DFT results

PBEsol gives WGeSi (space group I4mm) (+1.5% biaxial strain in the (001) plane, other dimensions held) a DOS within ~0.2 eV of E_F of 0.148 states/eV per atom, a strain energy E_s of 10.11 meV per atom, a mean in-plane normal stress in the tension-positive convention of 7.350 GPa and an average band velocity magnitude at E_F of 4.554 10⁵ m/s.
PBEsol predicts that Ta₃W₃N₄ (space group P4mm) (+1.5% uniaxial deformation along [001]) has a DOS within ~0.2 eV of E_F of 0.272 states/eV per atom, a strain energy E_s of 3.468 meV per atom and a uniaxial stress (+ tensile, − compressive) of 6.827 GPa.
r²SCAN gives Au₂In₅ (space group I4/mmm) (at a pressure of 8 GPa) (remark: doubtful) a DOS within ~0.2 eV of E_F of 0.353 states/eV per atom.
revPBE gives Pt₂Ni₂GeSi₃ (space group Pm) (under biaxial strain of +1.6% in the (001) plane) a DOS within ~0.2 eV of E_F of 0.322 states/eV per atom.
MS2 gives NbN (space group Fm-3m) (remark: doubtful) a DOS within ~0.2 eV of E_F of 0.420 states/eV per atom.
PBEsol predicts that MgInP2C2 (space group Pmm2) (remark: doubtful) has a DOS within ~0.2 eV of E_F of 0.288 states/eV per atom.
PBE predicts that HfZr2Nb2N5 (space group R3m) (-1% uniaxial strain along [0001]) has a DOS within ~0.2 eV of E_F of 0.363 states/eV per atom, a strain energy E_s of 1.090 meV per atom and a uniaxial stress (+ tensile, − compressive) of -2.827 GPa.
AM05 predicts that ordered MoSi₁.₅Ge₀.₅ (space group Amm2) has a DOS within ~0.2 eV of E_F of 0.094 states/eV per atom.
PBE+D3(BJ) predicts that Bi2Te3-type In₂Te₃ (space group R-3m) (under biaxial strain of +1.2% in the (0001) plane) has a DOS within ~0.2 eV of E_F of 0.277 states/eV per atom, a strain energy E_s of 2.038 meV per atom and a mean in-plane normal stress in the tension-positive convention of 0.867 GPa.
PBE gives Cu₂TlSe₂ (space group I4/mmm) (under biaxial strain of +1.2% in the (100) plane) a DOS within ~0.2 eV of E_F of 0.483 states/eV per atom, a strain energy E_s of 1.050 meV per atom and a mean in-plane normal stress in the tension-positive convention of 0.694 GPa.
revTPSS gives CrWN₂ (space group P-3m1) (+2% strain along [0001], no Poisson relaxation) (remark: doubtful) a DOS within ~0.2 eV of E_F of 0.659 states/eV per atom and an average band velocity magnitude at E_F of 4.543 10⁵ m/s.
PBEsol gives BiInAsSb (space group R3m) (cell parameters taken from BiAlAsSb) a DOS within ~0.2 eV of E_F of 0.543 states/eV per atom.
optB88-vdW predicts that AgGaSeTe (space group P4mm) (cell parameters taken from InGaSeTe) (remark: doubtful) has a DOS within ~0.2 eV of E_F of 0.540 states/eV per atom.
PBE gives TaNb₂Ru₃ (space group P4/mmm) a DOS within ~0.2 eV of E_F of 1.028 states/eV per atom.
PBE predicts that Si₄GeC₂Sn (space group Pm) (under biaxial strain of +1.5% in the (100) plane) has a DOS within ~0.2 eV of E_F of 0.251 states/eV per atom.
WC gives Co₃Ni₄Ag (space group P2/m) a DOS within ~0.2 eV of E_F of 1.316 states/eV per atom, a spin polarisation of the electronic states near the Fermi level of -75.09 % and a largest on-site spin moment of 1.790 μ_B.
PBE gives BaCaNb₂O₆ (space group P4/mmm) (under biaxial strain of -3% in the (001) plane) a DOS within ~0.2 eV of E_F of 0.243 states/eV per atom.
LDA gives NbWMoSi₆ (space group Fmm2) (under biaxial strain of -0.8% in the (001) plane) a DOS within ~0.2 eV of E_F of 0.279 states/eV per atom.
LDA predicts that Ni₅CoSn₂ (space group Amm2) (at a pressure of 5 GPa) has a DOS within ~0.2 eV of E_F of 0.879 states/eV per atom and a largest on-site spin moment of 0.001 μ_B.
r2SCAN+rVV10 predicts that B2 RuAl (space group Pm-3m) (-1.6% uniaxial strain along [001]) has a DOS within ~0.2 eV of E_F of 0.742 states/eV per atom, an average band velocity magnitude at E_F of 5.884 10⁵ m/s, a strain energy E_s of 2.847 meV per atom and a uniaxial stress (+ tensile, − compressive) of -4.257 GPa.
PW91 predicts that BaFe₂ZrO₆ (space group P4/mmm) has a DOS within ~0.2 eV of E_F of 0.512 states/eV per atom, a spin polarisation of the electronic states near the Fermi level of -61.06 % and a largest on-site spin moment of 2.362 μ_B.
PBEsol gives RhCuAl₆ (space group P-6m2) (at a pressure of 2.5 GPa) a DOS within ~0.2 eV of E_F of 0.341 states/eV per atom.
revPBE gives ordered Hf₀.₅Ti₀.₅N (space group P4/mmm) a DOS within ~0.2 eV of E_F of 0.395 states/eV per atom and an average band velocity magnitude at E_F of 7.620 10⁵ m/s.
PBEsol gives CoAg₃ (space group Pmm2) (-1.5% uniaxial deformation along [100]) a DOS within ~0.2 eV of E_F of 0.962 states/eV per atom, a spin polarisation of the electronic states near the Fermi level of -69.32 %, a largest on-site spin moment of 1.724 μ_B, a strain energy E_s of 1.774 meV per atom and a uniaxial stress (+ tensile, − compressive) of -2.717 GPa.